rhombohedral ordered In0.5GaAl0.5O3 (R3), neutral In on the Ga site (site 2 of 2), supercell of 40 atoms / GGA-PBE / avg. 1NN radial relaxation around the defect (+ outward, − inward): 0.111 Å / maximum host-atom displacement: 0.139 Å
half-Heusler PtTiGe (F-43m), neutral Pt vacancy, supercell of 24 atoms / GGA-PBE / avg. 1NN radial relaxation around the defect (+ outward, − inward): -0.140 Å / maximum host-atom displacement: 0.203 Å
romarchite (tin(II) oxide), neutral O vacancy, supercell of 32 atoms / PBE+D3(BJ) / avg. 1NN radial relaxation around the defect (+ outward, − inward): -0.045 Å / maximum host-atom displacement: 0.048 Å
monoclinic SnCu2Ag (P2_1/m), neutral Ag vacancy, supercell of 32 atoms / r²SCAN / avg. 1NN radial relaxation around the defect (+ outward, − inward): -0.050 Å / maximum host-atom displacement: 0.188 Å
Sr2ZrTiO6 (I4/m), neutral Ti-on-Sr antisite, 30-atom cell / GGA-PBE / avg. 1NN radial relaxation around the defect (+ outward, − inward): -0.021 Å / maximum host-atom displacement: 0.509 Å
monoclinic ordered In0.5Ga1.5O3 (Cm), neutral In on the Ga site (site 2 of 3), supercell of 30 atoms / r²SCAN / avg. 1NN radial relaxation around the defect (+ outward, − inward): 0.162 Å / maximum host-atom displacement: 0.180 Å
orthorhombic ordered Sn0.75Si0.25O2 (Cmmm), neutral Sn vacancy (site 1 of 2), supercell of 24 atoms / GGA-PBEsol / avg. 1NN radial relaxation around the defect (+ outward, − inward): 0.072 Å / maximum host-atom displacement: 0.180 Å
hexagonal ordered Mg0.5Zn0.5Se (P6_3mc), neutral Se vacancy (next to 1 Mg and 3 Zn), supercell of 32 atoms / GGA-PBE / avg. 1NN radial relaxation around the defect (+ outward, − inward): -0.073 Å / maximum host-atom displacement: 0.926 Å
InGaAl2N4 (Pmm2), neutral Ga vacancy, 32-atom cell / GGA-PBEsol / avg. 1NN radial relaxation around the defect (+ outward, − inward): 0.184 Å / maximum host-atom displacement: 0.229 Å
rhombohedral Zr2CN (R-3m), neutral C vacancy, supercell of 28 atoms / GGA-PBEsol / avg. 1NN radial relaxation around the defect (+ outward, − inward): 0.093 Å / maximum host-atom displacement: 0.095 Å
half-Heusler BiCuMg, neutral Bi vacancy, supercell of 24 atoms / GGA-PBEsol / avg. 1NN radial relaxation around the defect (+ outward, − inward): 0.088 Å / maximum host-atom displacement: 0.166 Å
hexagonal Ga2CaP2 (P6_3/mmc), neutral Ca vacancy, supercell of 30 atoms / GGA-PBE / avg. 1NN radial relaxation around the defect (+ outward, − inward): 0.038 Å / maximum host-atom displacement: 0.061 Å
hexagonal Ru3Mo (P6_3/mmc), neutral Mo vacancy, supercell of 24 atoms / r²SCAN / avg. 1NN radial relaxation around the defect (+ outward, − inward): -0.035 Å / maximum host-atom displacement: 0.093 Å
Ga4AlPAs4 (P1), neutral Ga vacancy (site 3 of 4), 30-atom cell / GGA-PBE / avg. 1NN radial relaxation around the defect (+ outward, − inward): -0.238 Å / maximum host-atom displacement: 0.253 Å
tetragonal ordered Sc0.5Al0.5N (P4/mmm), neutral Sc vacancy, supercell of 32 atoms / r²SCAN / avg. 1NN radial relaxation around the defect (+ outward, − inward): 0.042 Å / maximum host-atom displacement: 0.074 Å
trigonal Cd3SeTe2 (P3m1), neutral Cd vacancy (next to 1 Se and 3 Te), supercell of 24 atoms / GGA-PBE / avg. 1NN radial relaxation around the defect (+ outward, − inward): -0.212 Å / maximum host-atom displacement: 0.213 Å